Task: estimate the LDA result for AgInBi [Immm].
Answer: formation energy per atom 0.04 eV atom⁻¹

Task: estimate the r2SCAN result for a Ge atom occupying an In lattice site (next to 1 As and 3 P) in In2Ga4PAs5 [No. 156] (1 out of 8) (remark: doubtful).
Answer: net magnetic moment of the simulation cell (spin only) 0.334 μB and maximum atom-resolved spin moment 0.046 μB

Task: estimate the PBEsol result for a Na atom occupying a Hg lattice site in cinnabar mercury telluride (1 out of 12).
Answer: theoretical widest band gap in the vicinity of the Fermi level 0.318 eV and theoretical E_gap (HOMO-LUMO) 0.000 eV
As measured, undoped HgTe (zincblende, F-43m) has a band gap of 0.0 eV (298 K, zero-gap, direct).

Task: estimate the r2SCAN result for LiSbS [P21/m].
Answer: smallest interatomic separation 2.435 Å

Q: What does r2SCAN give for the (110) surface of RhO2 [Pa-3] (10.2 Å film)?
A: The theoretical bandgap energy is 0.00 eV.

Task: estimate the r2SCAN+SOC result for the (010) surface of La3NTeSe [P21/m] (8.4 Å film).
Answer: D(E) averaged from about 0.2 eV below to about 0.2 eV above EF 0.714 states/eV per atom

Task: estimate the r2SCAN+SOC result for a neutral vacant In site (site 2 of 3) in Sc3In5 intermetallic [No. 65] (32-atom supercell, In-rich conditions) (remark: doubtful: it includes the strain energy of another functional's geometry).
Answer: energy of formation 1.62 eV

Task: estimate the r2SCAN result for a sheet of Sn3CuO4 (remark: doubtful).
Answer: vacuum work function 4.72 eV

Q: What does r2SCAN give for Ba2Pt3Zn6 intermetallic [No. 189]?
A: The formation energy per atom is -0.50 eV atom⁻¹.

Task: estimate the PBEsol+DMFT result for the (11-20) surface of MnPdS2 (manganese palladium sulfide) [No. 166] (slab thickness = 4.7 Å).
Answer: largest persistent d-electron local moment in the paramagnet 4.038 μB and largest instantaneous d-electron local moment 4.144 μB

Task: estimate the MACE-MPA-0+D3(BJ) (machine-learned potential) result for the (100) surface of In2PAs [No. 31] (slab thickness = 6.3 Å).
Answer: surface energy 0.72 J m-2

Q: What does r2SCAN+D3(BJ) give for a 2D form of V2MoTe6 (vanadium molybdenum telluride) [No. 12] (1 monolayer)?
A: The mean nearest-neighbor separation is 2.626 Å, the thickness between the outermost atoms is 3.862 Å, the lattice parameter a is 3.534 Å and the unit-cell edge length b is 18.39 Å.

Q: What does LDA give for SrMg2In6 intermetallic [No. 71]?
A: The D(E) averaged from about 0.4 eV below to about 0.4 eV above EF is 0.357 states/eV per atom.

Task: estimate the PET-OMat-S (machine-learned potential) result for the (10-10) surface of Nb2Ru [P-3m1] (3.9 Å film).
Answer: surface energy 2.44 J m-2

Task: estimate the PBEsol result for Hf4ZrC2N3 [No. 12].
Answer: V/N 11.8 Å³ per atom

Q: What does AM05 give for the (100) surface of MnNbO4 (manganese niobium oxide) [No. 119] (slab thickness = 7.8 Å)?
A: The D(E) averaged from about 0.2 eV below to about 0.2 eV above EF is 0.201 states/eV per atom, the spin polarization P close to the Fermi level is 99.92 % and the maximum atom-resolved spin moment is 3.660 μB.

Q: What does HSE06 give for Au substituting for Ga (site 1 of 2) in hexagonal Ga2S3 [P61] (1 in 12)?
A: The ΔE_sub is 3.15 eV.

Q: What does HSE06 give for magnesium sesquicarbide [No. 58]?
A: The theoretical widest band gap in the vicinity of the Fermi level is 2.441 eV and the theoretical E_gap (HOMO-LUMO) is 2.441 eV.

Q: What does rVV10 give for a 2D form of W2SeTe3 [No. 8] (3-layer) (remark: doubtful)?
A: The IP is 4.33 eV.

Q: What does r2SCAN give for a Zn atom occupying a Cu lattice site (site 1 of 4) in Mg3ZrCu8 intermetallic [No. 156] (1 out of 24)?
A: The D(E) averaged from about 0.4 eV below to about 0.4 eV above EF is 0.402 states/eV per atom.

Task: estimate the r2SCAN result for BaSrMgH6 (barium strontium magnesium hydride) [No. 156].
Answer: mh* (harmonic average over directions) 1.001 m_e, median optical transition energy 6.480 eV and mixing energy relative to Ba2MgH6 and Sr2MgH6 in the P-3m1 structure 11.02 meV per atom

Q: What does HSE06 give for a neutral vacant Li site in LiTiIrSi (lithium titanium iridium silicide) [No. 216] (calculated in a cell of 64 atoms)?
A: The theoretical widest band gap in the vicinity of the Fermi level is 1.797 eV and the theoretical E_gap (HOMO-LUMO) is 0.000 eV.

Q: What does r2SCAN give for a neutral C interstitial defect in AgCu6In intermetallic [No. 187] (calculated in a cell of 24 atoms)?
A: The D(E) averaged from about 0.4 eV below to about 0.4 eV above EF is 0.264 states/eV per atom.

Task: estimate the optB88-vdW result for a Sn atom occupying an Al lattice site (site 3 of 3) in In4GaAl3N8 (indium gallium aluminum nitride) [No. 156] (1 out of 9) (remark: doubtful: it includes the strain energy of another functional's geometry).
Answer: ΔE_sub 3.86 eV